With r2SCAN+rVV10, we obtain for Ta substituting for Al (13-fold site) in Fe3Al2Si3 [P-1] (1 in 8) (remark: doubtful) a total spin moment m_s of the cell of 2 μ_B and a largest local magnetic moment (spin contribution) of 1.042 μ_B.
Calculations on the (001) surface of B19 VPt [Pmma] (9.5 Å film) with r2SCAN meta-GGA yield a workfunction of 5.05 eV.
Calculations on the (0001) surface plane of MnFe3 intermetallic [No. 194] (5.8-Å-thick slab) with SevenNet-0 (machine-learned potential) yield a surface energy of 1.54 J/m2.
With HSE06 hybrid DFT, we obtain for the (11-20) surface plane of sodium rhodium sulfide (NaRhS2) [No. 164] (9.0-Å-thick slab) (remark: doubtful: it includes the strain energy of another functional's geometry) a surface energy of 1.09 J/m2.
With r2SCAN meta-GGA, we obtain for the neutral hydrogen interstitial in CuAl4 intermetallic [No. 139] (25-atom supercell) a largest host-atom relaxation distance of 0.119 Å.
With HSE06 hybrid DFT, we obtain for the (001) surface plane of RhAu8 intermetallic [No. 139] (8.1-Å-thick slab) a calculated band-gap energy of 0.00 eV.
Calculations on the (11-20) ordered Cd0.8Zn0.2Se surface [No. 160] (4.2-Å-thick slab) with DFT-LDA yield an electron affinity of 3.94 eV.
With r2SCAN meta-GGA, we obtain for the (100) surface plane of W7Mo5 intermetallic [No. 12] (20.0-Å-thick slab) a surface energy of 3.30 J/m2.
With DFT-LDA, we obtain for a substitutional arsenic impurity at the selenium site (site 1 of 2) in a sheet of In2SSe2 (1-in-8 replacement) (remark: doubtful) an electron affinity of 5.65 eV.
Calculations on Ca6Sb5P [No. 157] with PET-OMat-S (machine-learned potential) yield a G_Hill of 17.77 GPa, an isotropic Young's modulus in the Voigt–Reuss–Hill (VRH) scheme of 46.04 GPa, a highest phonon frequency at q = 0 for the cell used in the calculation of 239.7 cm-1, an energy of mixing ΔE_mix (reference states: CaP and CaSb, both in space group P-62m) of 24.50 meV/atom, a ν (Hill average) of 0.296 and a longitudinal wave velocity of the polycrystalline aggregate of 3.987 km/s.
As measured, undoped GeSe2 (amorphous, glass) has an optical gap of 2.24 eV (approximate). Calculations on Mo substituting for Ge in GeSe2 [I-42d] (1 in 10) with r2SCAN meta-GGA (remark: doubtful) yield a calculated max. energy gap near E_F of 0.756 eV.
With DFT (PBEsol), we obtain for Pt3Cu16Au2Zn3 intermetallic [No. 1] (dopants close together) (remark: doubtful: the reference from which the result counts may be unsound) a binding energy E_b of the defect pair (negative for attraction) of 0.041 eV.
Calculations on the (001) YTaN2O surface [No. 62] (11.0-Å-thick slab) with HSE06 hybrid DFT yield an average nearest-neighbor distance of 2.018 Å, a film thickness t from the outermost nuclear positions of 10.07 Å and a minimum nearest-neighbour distance of 1.866 Å.
With DFT (PBEsol), we obtain for the (010) surface of AgCuNiSn [Ama2] (13.4 Å film) a workfunction of 4.48 eV.
With DFT (PBEsol), we obtain for a neutral Te-on-Pb antisite in PbCd3Se2Te2 [Pm] (32-atom cell, from the pure elements) a formation energy of 1.81 eV.
With SCAN+rVV10, we obtain for a (110) slab of CrIr4 intermetallic (film thickness ~8 Å, {210}-oriented with respect to the parent cubic axes) a net magnetization of 0.44 Bohr magnetons per atom.
With PBEsol+U, we obtain for a substitutional manganese impurity at the tin site in distrontium stannate (Sr2SnO4) [No. 138] (1-in-4 replacement) a total spin moment m_s of the cell of 3.002 μ_B and a largest local magnetic moment (spin contribution) of 3.026 μ_B.
Calculations on the (100) CuAsO4 surface [No. 109] (9.5-Å-thick slab) with DFT (PBEsol) yield an electron affinity of 7.38 eV.
With B3LYP, we obtain for Ba2CuSi2O7 [No. 113] (remark: doubtful) a calculated max. energy gap near E_F of 3.399 eV.
Calculations on a substitutional arsenic impurity at the tellurium site (site 6 of 6) in cadmium zinc telluride (Cd2ZnTe3) [No. 1] (1-in-12 replacement) with DFT (PBEsol) yield a substitution energy of 1.28 eV.
With DFT (PBEsol), we obtain for Ti substituting for V in a sheet of PtV2S6 (1 in 6) a workfunction of 5.62 eV.
Calculations on a substitutional antimony impurity at the tellurium site (site 5 of 6) in magnesium zinc telluride (MgZn5Te6) [No. 156] (1-in-18 replacement) with PBEsol+D3(BJ) (remark: doubtful: it includes the strain energy of another functional's geometry) yield a substitution energy of 1.50 eV.
Calculations on a substitutional nickel impurity at the iron site in L12 FePd3 (1-in-8 replacement) with DFT (PBEsol) yield a DOS within ~0.4 eV of E_F of 1.062 states/eV per atom, a spin polarisation in the vicinity of the Fermi level of -42.80 %, a total spin moment m_s of the cell of 30.62 μ_B and a largest local magnetic moment (spin contribution) of 3.310 μ_B.
Calculations on the (110) surface plane of ScPd2Pb intermetallic [No. 225] (7.0-Å-thick slab) with r2SCAN meta-GGA yield a workfunction of 4.10 eV.
Calculations on titanium lead aluminum oxide (Ti11PbAl4O2) [No. 6] (distant dopant pair) with HSE06 hybrid DFT yield a calculated occupied-unoccupied gap of 0.000 eV.
With SOGGA, we obtain for VMn2Al5 intermetallic [No. 139] a DOS within ~0.4 eV of E_F of 0.552 states/eV per atom, a spin polarisation in the vicinity of the Fermi level of -25.82 % and a largest local magnetic moment (spin contribution) of 2.317 μ_B.
With HSE06 hybrid DFT, we obtain for the (010) Cr2Ag2SbS6 surface [No. 12] (5.4-Å-thick slab) a surface energy of 0.59 J/m2.
With r2SCAN meta-GGA, we obtain for a neutral vacant oxygen site (next to 1 Li and 1 Ru) in lithium barium ruthenium oxide (LiBa4Ru3O12) [No. 229] (40-atom supercell) (remark: not the ground state; doubtful: the cells may be in different spin or electronic states, so their differences needn't come from the stated change) a DOS within ~0.4 eV of E_F of 0.476 states/eV per atom, a spin polarisation in the vicinity of the Fermi level of 33.82 %, a total spin moment m_s of the cell of 8.932 μ_B and a largest local magnetic moment (spin contribution) of 1.125 μ_B.
Calculations on a substitutional cadmium impurity at the tantalum site in trirutile-type magnesium ditantalate (1-in-8 replacement) with DFT (PBEsol) (remark: doubtful) yield a substitution energy of 11.88 eV.
Calculations on tin telluride (SnTe3) [No. 129] with DFT (PBEsol) yield a length of lattice vector a of 4.383 Å, a cell parameter along the c axis of 12.93 Å, a density ρ of 6.704 g/cm3, an average nearest-neighbor distance of 3.069 Å and a minimum nearest-neighbour distance of 3.039 Å.
Calculations on the (010) surface plane of zinc tungsten oxide (ZnWO4) [No. 14] (7.0-Å-thick slab) with GAM yield a calculated E_g (direct) of 2.204 eV.
With HSE06 hybrid DFT, we obtain for hafnium aluminum carbide (Hf4AlC3) [No. 194] a K_0 of 179 GPa.